DFT results

Q: What does PET-OMat-S (machine-learned potential) give for HfZrMo2N4 (C2, No. 5)?
A: The volume is 10.9 Å³/atom.

Q: What does PBEsol give for Ag2CuAl (I-4m2, No. 119)?
A: The volume is 14.8 Å³/atom.

Q: What does PBE give for WMoO4 (Cmmm, No. 65) (+0.75% strain applied along the [010] axis)?
A: The volume is 11.2 Å³/atom.

Q: What does PBEsol give for TaW2Mo (C2/m, No. 12) (C2/m site ordering, fraction of unlike pairs = 67%)?
A: The volume is 16.0 Å³/atom.